Computed values

AM05 gives the Zn$_{3}$V (111) surface [#221] (8.7 Å thick layer) a surface energy of 2.37 J/m^2.